First-principles data

We ran r²SCAN+rVV10 on monoclinic PuPbK2Te4 in P2/m and found that its net magnetic moment is 0.00 μB per atom.
We ran r²SCAN on tetragonal GaCoFe2N in P4/mmm and found that its net magnetic moment is 1.08 μB per atom.